Simulation summary

When Li2BaMg2Ge2 in R-3m, no. 166 (r2SCAN lattice parameters and atomic positions) is calculated with r2SCAN (remark: its Fermi surface is small, so slight doping could change this greatly), the G/A (ballistic) across (0001) is 0.0238 ×10¹⁵ S/m², the G/A (ballistic) across (10-10) is 0.0252 ×10¹⁵ S/m², the G/A (ballistic) across (11-20) is 0.0252 ×10¹⁵ S/m² and the G/A (ballistic) across (10-11) is 0.0251 ×10¹⁵ S/m². When oxidative attack of HO2⁻ on the Ge–H bond of the germanium model cluster Ge(GeH3)2(OH)-H in water (+3 explicit H2O, 1 M etchant, 1-step oxidation) is calculated with LC-ωPBE-D3(BJ)/SMD//B3LYP-D4 (remark: this method missed its lab check; the change with temperature is unreliable; B3LYP-D4 and ωB97M-V disagree, so the saddle may be misplaced; ωB97M-V's barriers for Ge and SiGe are far above those from measured etch rates), the log10 of the pseudo-first-order Eyring rate constant per bond in s⁻¹ at 80 °C and 1 mol/L etchant is -11.1.